DFT results

| formula | space group | case | functional | remark | result |
|---|---|---|---|---|---|
| BaSnSi3O9 | P-6c2 | - | G0W0 with spin-orbit coupling | - | theoretical electronic band gap 7.14 eV |
| Sc3Ga4 | Immm | (112) surface | r²SCAN | - | WF 3.94 eV |
| KZnF<sub>3</sub> (110) (Pm-3m) grown on ZrO<sub>2</sub> (110) (Fm-3m) | - | - | r2SCAN+rVV10 with HSE06 band edges | - | valence band offset E<sub>v</sub>(KZnF<sub>3</sub>) − E<sub>v</sub>(ZrO<sub>2</sub>) -0.984 eV; conduction band offset E<sub>c</sub>(KZnF<sub>3</sub>) − E<sub>c</sub>(ZrO<sub>2</sub>) 0.399 eV |
| Nb<sub>3</sub>Sn (110) (Pm-3n)/HfO<sub>2</sub> (110) (Fm-3m) stack, fit 2 | - | - | r2SCAN+rVV10 | this method failed a lab check: work of separation | W<sub>sep</sub> 2.31 J m⁻² |
| YOF (0001) (R-3m)/TiO<sub>2</sub> (110) (P4<sub>2</sub>/mnm) stack | - | - | r2SCAN+rVV10 | - | W<sub>sep</sub> 0.731 J m⁻²; minimum interfacial distance 1.93 Å; interface dipole Δ -0.914 eV |
| TaP (103) (I4<sub>1</sub>md)/KSmS<sub>2</sub> (10-11) (R-3m) stack | - | - | r2SCAN+rVV10 | - | minimum interfacial distance 2.29 Å; interface dipole Δ 1.85 eV |
| Zn<sub>3</sub>P<sub>2</sub> (100) (P4<sub>2</sub>/nmc)/MoO<sub>3</sub> (100) (Pnma) stack | - | - | r2SCAN+rVV10 | - | W<sub>sep</sub> 0.696 J m⁻²; minimum interfacial distance 1.96 Å; interface dipole Δ -1.48 eV |
| CuBe2GaS4 | I-4 | - | r²SCAN | - | magnetization M 0.00 μ_B/atom |
| Nb (110) (Im-3m)/Zr<sub>3</sub>N<sub>4</sub> (101) (Pnma) stack | - | - | r2SCAN+rVV10 | - | minimum interfacial distance 2.09 Å; interface dipole Δ 1.53 eV |
| tetragonal MnAl<sub>3</sub> | I4/mmm | (1 1 2) surface, spin-restricted | r²SCAN | - | WF 4.42 eV |
| BiFeO<sub>3</sub> (11-20) (R3c) grown on Si<sub>3</sub>N<sub>4</sub> (10-10) (P31c) | - | - | r2SCAN+rVV10 with HSE06 band edges | - | valence band offset E<sub>v</sub>(BiFeO<sub>3</sub>) − E<sub>v</sub>(Si<sub>3</sub>N<sub>4</sub>) -0.199 eV; conduction band offset E<sub>c</sub>(BiFeO<sub>3</sub>) − E<sub>c</sub>(Si<sub>3</sub>N<sub>4</sub>) -2.96 eV |
| ZrO<sub>2</sub> (110) (P2<sub>1</sub>/c)/TiO<sub>2</sub> (100) (P4<sub>2</sub>/mnm) stack | - | - | r2SCAN+rVV10 | - | W<sub>sep</sub> 1.13 J m⁻²; minimum interfacial distance 1.84 Å; interface dipole Δ -1.31 eV |